{"formula": "In₄Ga₄SeSTe₆", "sg": "#6", "xc": "PET-MAD-S 1.6 (machine-learned potential)", "bulk modulus B [GPa]": 38}
{"formula": "TaPt₂SSe₅", "sg": "#156", "case": "neutral point defect V_Se (site 5 of 5), 36-atom cell", "xc": "rVV10", "D(E) averaged from about 0.4 eV below to about 0.4 eV above EF [states/eV per atom]": 0.378}